Calculations on CrCo2Rh [I-4m2] with r²SCAN yield a shortest Co–Co bond length of 2.58 Å, a closest Cr–Co contact distance of 2.58 Å and a closest Cr–Rh contact distance of 2.58 Å.
With r²SCAN+U, we obtain for CuHgMn2O6 [C2/m] a closest Mn–O contact distance of 1.84 Å, a closest Cu–O contact distance of 1.93 Å and a closest Hg–O contact distance of 2.04 Å.
Calculations on Na3PuSb2Te6 [C2/m] with r²SCAN+rVV10 yield a closest Sb–Te contact distance of 3.07 Å, a closest Pu–Te contact distance of 3.14 Å and a closest Na–Te contact distance of 3.17 Å.
Calculations on LaHfPd2 [R-3m] with r²SCAN yield a closest Hf–Pd contact distance of 2.73 Å and a closest La–Pd contact distance of 3.18 Å.
Calculations on Y2ScFe9 [R-3m] with r²SCAN yield a shortest Fe–Fe bond length of 2.43 Å, a closest Sc–Fe contact distance of 2.96 Å and a closest Y–Fe contact distance of 2.96 Å.
With r²SCAN+rVV10, we obtain for RbCuHgSe2 [P2/c] a closest Cu–Se contact distance of 2.26 Å, a closest Hg–Se contact distance of 2.65 Å and a closest Rb–Se contact distance of 3.45 Å.
With r²SCAN, we obtain for Pb5Al3F19 [I4cm] a closest Al–F contact distance of 1.78 Å and a closest Pb–F contact distance of 2.34 Å.
With r²SCAN, we obtain for Ag4AsSe5 [I4] a closest As–Se contact distance of 2.45 Å and a closest Ag–Se contact distance of 2.70 Å.
With r²SCAN, we obtain for SrZnSn3 [I4mm] a closest Zn–Sn contact distance of 2.65 Å and a closest Sr–Sn contact distance of 3.67 Å.
Calculations on KOs(PO4)2 [R-3] with r²SCAN yield a closest P–O contact distance of 1.48 Å, a closest Os–O contact distance of 1.94 Å and a closest K–O contact distance of 2.94 Å.
Calculations on La3Pd3Pt [Imm2] with r²SCAN yield a closest Pd–Pt contact distance of 2.67 Å, a shortest Pd–Pd bond length of 2.79 Å, a closest La–Pd contact distance of 2.97 Å and a closest La–Pt contact distance of 3.05 Å.
With r²SCAN+rVV10, we obtain for ScSe2I2 [P-1] a shortest Se–Se bond length of 2.26 Å, a closest Sc–Se contact distance of 2.81 Å and a closest Sc–I contact distance of 2.86 Å.